Calculated properties

1. orthorhombic GaScCaS$_4$ (Imma): r²SCAN computed minimum vertical gap between the valence and conduction bands 0.46 eV
2. Ba5RhBr5 (C2/m): HSE06 computed minimum vertical gap between the valence and conduction bands 0.45 eV